- Cu3SbS4 [Pmn21], Cd substituting for Sb, 1 in 4: MACE-MPA-0 (machine-learned potential) substitution energy E_sub -0.29 eV
- delta-Sb2Te, Sb-site Lu (site 1 of 3), substitution level 1/24: r²SCAN+D4 substitution energy E_sub -1.38 eV
- Zr2Hf4CN5 [C2/m], N-site As (site 2 of 3), substitution level 1/15: MACE-MPA-0 (machine-learned potential) substitution energy E_sub 4.43 eV
- V2WTaS8 [P-6m2], S-site Cl (site 4 of 4), substitution level 1/24: LDA (remark: doubtful: it includes the strain energy of another functional's geometry) substitution energy E_sub 0.66 eV